r2SCAN0 gives Cs2AgSbCl6 double perovskite (Fm-3m) a theoretical band gap of 3.10 eV.